With r2SCAN+D3(BJ), we obtain for barium platinate (space group Cmcm) an average volume per atom of 13.6 A^3/atom.
With MACE-MPA-0 (machine-learned potential), we obtain for Mg3Nb2O8 (space group C2/m) (-4.5% uniaxial strain parallel to [001]) an average volume per atom of 12.1 A^3/atom.